We ran DFT (r2SCAN) on LaZn₁₁Al (space group #12) and found that its unscreened Drude ħω_p is 5.53 eV, its lowest principal unscreened plasma frequency is 4.92 eV, its lowest plasmon energy is 12.43 eV, its LSPR quality factor −ε′/ε″ (λ = 633 nm) is 0.33, its solar absorptance of an opaque sample is 30 % and its fraction of daylight transmitted by a 10-nm-thick film is 9 %.
When LaRuRhP₂ (space group #119) is calculated with DFT (r2SCAN), the unscreened Drude ħω_p is 3.95 eV, the lowest principal unscreened plasma frequency is 3.81 eV, the lowest plasmon energy is 16.82 eV, the solar absorptance of an opaque sample is 49 %, the fraction of daylight transmitted by a 10-nm-thick film is 29 % and the hyperbolic bandwidth is 0.00 eV.
When Ta₃B₄ (space group #71) is calculated with DFT (r2SCAN), the unscreened Drude ħω_p is 6.12 eV, the lowest principal unscreened plasma frequency is 5.68 eV, the lowest plasmon energy is 23.75 eV, the LSPR quality factor −ε′/ε″ (λ = 633 nm) is 0.16, the solar absorptance of an opaque sample is 38 % and the fraction of daylight transmitted by a 10-nm-thick film is 26 %.
When Ca₃PdIn₃Sn₂ (space group #189) is calculated with DFT (r2SCAN), the unscreened Drude ħω_p is 3.33 eV, the lowest plasmon energy is 11.97 eV, the LSPR quality factor −ε′/ε″ (λ = 633 nm) is 0.19, the solar absorptance of an opaque sample is 42 %, the fraction of daylight transmitted by a 10-nm-thick film is 22 % and the hyperbolic bandwidth is 0.00 eV.
We ran r2SCAN+rVV10 on NiPSe₄ (space group #12) and found that its unscreened Drude ħω_p is 2.71 eV, its lowest principal unscreened plasma frequency is 1.96 eV, its lowest plasmon energy is 20.58 eV, its solar absorptance of an opaque sample is 57 %, its fraction of daylight transmitted by a 10-nm-thick film is 34 % and its hyperbolic bandwidth is 0.00 eV.
When La2Rh3AgGe4 (space group P-4m2) is calculated with DFT (r2SCAN), the unscreened Drude ħω_p is 3.98 eV, the lowest principal unscreened plasma frequency is 2.63 eV, the lowest plasmon energy is 14.96 eV, the LSPR quality factor −ε′/ε″ (λ = 633 nm) is 0.33, the solar absorptance of an opaque sample is 40 % and the fraction of daylight transmitted by a 10-nm-thick film is 40 %.
We ran DFT (r2SCAN) on ErPd₂Ge (space group #62) and found that its unscreened Drude ħω_p is 2.43 eV, its lowest principal unscreened plasma frequency is 2.05 eV, its lowest plasmon energy is 13.76 eV, its solar absorptance of an opaque sample is 46 %, its fraction of daylight transmitted by a 10-nm-thick film is 23 % and its hyperbolic bandwidth is 0.00 eV.
We ran DFT (r2SCAN) on Ca₂Pt₄Ga₃Ge (space group #115) and found that its unscreened Drude ħω_p is 3.92 eV, its lowest principal unscreened plasma frequency is 2.70 eV, its lowest plasmon energy is 13.78 eV, its LSPR quality factor −ε′/ε″ (λ = 633 nm) is 0.80, its solar absorptance of an opaque sample is 33 % and its fraction of daylight transmitted by a 10-nm-thick film is 30 %.
We ran DFT (r2SCAN) on MoPt₆In (space group #123) and found that its unscreened Drude ħω_p is 3.16 eV, its lowest principal unscreened plasma frequency is 2.47 eV, its solar absorptance of an opaque sample is 37 %, its fraction of daylight transmitted by a 10-nm-thick film is 10 %, its hyperbolic bandwidth is 0.00 eV and its average imaginary part of the interband relative permittivity (800–2500 nm) is 44.
When Mg₄Pt₂Ag₃ (space group #12) is calculated with DFT (r2SCAN), the unscreened Drude ħω_p is 6.71 eV, the lowest principal unscreened plasma frequency is 6.50 eV, the LSPR quality factor −ε′/ε″ (λ = 633 nm) is 2.2, the solar absorptance of an opaque sample is 21 %, the fraction of daylight transmitted by a 10-nm-thick film is 45 % and the hyperbolic bandwidth is 0.00 eV.
When SrPt₄In₆ (space group #121) is calculated with DFT (r2SCAN), the unscreened Drude ħω_p is 2.54 eV, the lowest principal unscreened plasma frequency is 2.47 eV, the lowest plasmon energy is 11.56 eV, the solar absorptance of an opaque sample is 50 %, the fraction of daylight transmitted by a 10-nm-thick film is 15 % and the hyperbolic bandwidth is 0.00 eV.
We ran DFT (r2SCAN) on MgNb3Ru4 (space group I4/mmm) and found that its unscreened Drude ħω_p is 3.42 eV, its lowest principal unscreened plasma frequency is 2.50 eV, its lowest plasmon energy is 12.68 eV, its solar absorptance of an opaque sample is 42 %, its fraction of daylight transmitted by a 10-nm-thick film is 11 % and its hyperbolic bandwidth is 0.00 eV.
We ran DFT (r2SCAN) on LaCu₉Si₄ (space group #140) and found that its unscreened Drude ħω_p is 2.97 eV, its lowest principal unscreened plasma frequency is 2.69 eV, its lowest plasmon energy is 15.99 eV, its solar absorptance of an opaque sample is 42 %, its fraction of daylight transmitted by a 10-nm-thick film is 18 % and its hyperbolic bandwidth is 0.00 eV.
When CoRh₄Zn₂Sn (space group #123) is calculated with DFT (r2SCAN), the unscreened Drude ħω_p is 3.99 eV, the lowest principal unscreened plasma frequency is 3.80 eV, the lowest plasmon energy is 15.50 eV, the solar absorptance of an opaque sample is 42 %, the fraction of daylight transmitted by a 10-nm-thick film is 20 % and the hyperbolic bandwidth is 0.00 eV.
When Fe₂NbIn (space group #123) is calculated with DFT (r2SCAN), the unscreened Drude ħω_p is 2.56 eV, the lowest principal unscreened plasma frequency is 2.32 eV, the lowest plasmon energy is 16.68 eV, the solar absorptance of an opaque sample is 42 %, the fraction of daylight transmitted by a 10-nm-thick film is 17 % and the hyperbolic bandwidth is 0.00 eV.
When Sc₂ZrRh₄Zn (space group #166) is calculated with DFT (r2SCAN), the unscreened Drude ħω_p is 3.50 eV, the lowest principal unscreened plasma frequency is 3.42 eV, the lowest plasmon energy is 12.40 eV, the LSPR quality factor −ε′/ε″ (λ = 633 nm) is 0.11, the solar absorptance of an opaque sample is 44 % and the fraction of daylight transmitted by a 10-nm-thick film is 38 %.
When La₈InAl₂ (space group #71) is calculated with DFT (r2SCAN), the unscreened Drude ħω_p is 2.35 eV, the lowest principal unscreened plasma frequency is 2.30 eV, the lowest plasmon energy is 11.07 eV, the LSPR quality factor −ε′/ε″ (λ = 633 nm) is 0.42, the solar absorptance of an opaque sample is 34 % and the fraction of daylight transmitted by a 10-nm-thick film is 20 %.
When EuCu2Si2 (space group I4/mmm) is calculated with DFT (r2SCAN), the unscreened Drude ħω_p is 4.23 eV, the lowest principal unscreened plasma frequency is 3.91 eV, the lowest plasmon energy is 15.34 eV, the solar absorptance of an opaque sample is 44 %, the fraction of daylight transmitted by a 10-nm-thick film is 37 % and the hyperbolic bandwidth is 0.00 eV.
When Mg₂NiGa₈ (space group #123) is calculated with DFT (r2SCAN), the unscreened Drude ħω_p is 7.39 eV, the lowest principal unscreened plasma frequency is 6.59 eV, the lowest plasmon energy is 14.04 eV, the LSPR quality factor −ε′/ε″ (λ = 633 nm) is 1.1, the solar absorptance of an opaque sample is 18 % and the fraction of daylight transmitted by a 10-nm-thick film is 11 %.
When SrYGa₂ (space group #123) is calculated with DFT (r2SCAN), the unscreened Drude ħω_p is 4.53 eV, the lowest principal unscreened plasma frequency is 3.53 eV, the lowest plasmon energy is 12.61 eV, the LSPR quality factor −ε′/ε″ (λ = 633 nm) is 0.12, the solar absorptance of an opaque sample is 40 % and the fraction of daylight transmitted by a 10-nm-thick film is 21 %.
We ran DFT (r2SCAN) on Sc₄MgNi₅ (space group #123) and found that its unscreened Drude ħω_p is 5.51 eV, its lowest principal unscreened plasma frequency is 5.08 eV, its lowest plasmon energy is 13.28 eV, its LSPR quality factor −ε′/ε″ (λ = 633 nm) is 0.30, its solar absorptance of an opaque sample is 39 % and its fraction of daylight transmitted by a 10-nm-thick film is 46 %.
We ran r2SCAN+rVV10 on La₂Au₂Sb (space group #127) and found that its unscreened Drude ħω_p is 3.49 eV, its lowest principal unscreened plasma frequency is 3.41 eV, its lowest plasmon energy is 12.65 eV, its LSPR quality factor −ε′/ε″ (λ = 633 nm) is 0.26, its solar absorptance of an opaque sample is 44 % and its fraction of daylight transmitted by a 10-nm-thick film is 30 %.
When ScBC (space group #194) is calculated with DFT (r2SCAN), the unscreened Drude ħω_p is 4.70 eV, the lowest plasmon energy is 21.43 eV, the LSPR quality factor −ε′/ε″ (λ = 633 nm) is 0.10, the solar absorptance of an opaque sample is 41 %, the fraction of daylight transmitted by a 10-nm-thick film is 26 % and the hyperbolic bandwidth is 0.00 eV.
When FrZn₂F₆ (space group #162) is calculated with DFT (r2SCAN), the unscreened Drude ħω_p is 0.34 eV, the lowest principal unscreened plasma frequency is 0.18 eV, the lowest plasmon energy is 0.75 eV, the energy width of the transparent range above the plasmon is 0.22 eV, the solar absorptance of an opaque sample is 85 % and the fraction of daylight transmitted by a 10-nm-thick film is 84 %.
When RbIrCdIn₂ (space group #123) is calculated with DFT (r2SCAN), the unscreened Drude ħω_p is 2.30 eV, the lowest plasmon energy is 0.69 eV, the energy width of the transparent range above the plasmon is 0.60 eV, the solar absorptance of an opaque sample is 62 %, the fraction of daylight transmitted by a 10-nm-thick film is 29 % and the hyperbolic bandwidth is 0.05 eV.
When BaNiGa₆ (space group #123) is calculated with DFT (r2SCAN), the unscreened Drude ħω_p is 5.06 eV, the lowest principal unscreened plasma frequency is 3.35 eV, the lowest plasmon energy is 12.77 eV, the LSPR quality factor −ε′/ε″ (λ = 633 nm) is 0.03, the solar absorptance of an opaque sample is 38 % and the fraction of daylight transmitted by a 10-nm-thick film is 24 %.
When Sr₂Pd₂Ge (space group #15) is calculated with DFT (r2SCAN), the unscreened Drude ħω_p is 2.68 eV, the lowest principal unscreened plasma frequency is 2.18 eV, the lowest plasmon energy is 11.07 eV, the LSPR quality factor −ε′/ε″ (λ = 633 nm) is 0.13, the solar absorptance of an opaque sample is 47 % and the fraction of daylight transmitted by a 10-nm-thick film is 35 %.
When Pd₈In₂As (space group #71) is calculated with DFT (r2SCAN), the unscreened Drude ħω_p is 4.55 eV, the lowest principal unscreened plasma frequency is 3.79 eV, the LSPR quality factor −ε′/ε″ (λ = 633 nm) is 0.48, the solar absorptance of an opaque sample is 36 %, the fraction of daylight transmitted by a 10-nm-thick film is 29 % and the hyperbolic bandwidth is 0.00 eV.
When La₂RhPt (space group #11) is calculated with DFT (r2SCAN), the unscreened Drude ħω_p is 4.51 eV, the lowest principal unscreened plasma frequency is 4.00 eV, the lowest plasmon energy is 10.72 eV, the solar absorptance of an opaque sample is 45 %, the fraction of daylight transmitted by a 10-nm-thick film is 19 % and the hyperbolic bandwidth is 0.00 eV.
We ran DFT (r2SCAN) on BaMgCuAs₂ (space group #119) and found that its unscreened Drude ħω_p is 3.25 eV, its lowest plasmon energy is 12.67 eV, its solar absorptance of an opaque sample is 63 %, its fraction of daylight transmitted by a 10-nm-thick film is 56 %, its hyperbolic bandwidth is 0.00 eV and its average imaginary part of the interband relative permittivity (800–2500 nm) is 8.0.
When Nb₂Pd₈As (space group #71) is calculated with DFT (r2SCAN), the unscreened Drude ħω_p is 3.08 eV, the lowest principal unscreened plasma frequency is 1.91 eV, the lowest plasmon energy is 9.72 eV, the solar absorptance of an opaque sample is 43 %, the fraction of daylight transmitted by a 10-nm-thick film is 14 % and the hyperbolic bandwidth is 0.00 eV.
We ran DFT (r2SCAN) on La₃NiC₄ (space group #12) and found that its unscreened Drude ħω_p is 3.22 eV, its lowest principal unscreened plasma frequency is 2.69 eV, its lowest plasmon energy is 13.12 eV, its LSPR quality factor −ε′/ε″ (λ = 633 nm) is 0.46, its solar absorptance of an opaque sample is 47 % and its fraction of daylight transmitted by a 10-nm-thick film is 48 %.